DFT results

compound	symmetry	case	theory	DOS near EF (about ±0.4 eV) [states/eV per atom]	spin polarisation of the electronic states near the Fermi level [%]	total spin magnetic moment of the cell [μB]	largest on-site spin moment [μB]
PuZn2	Fd-3m, #227	W replacing Pu, 1 in 8	DFT (LDA)	1.670	63.93	35.86	5.097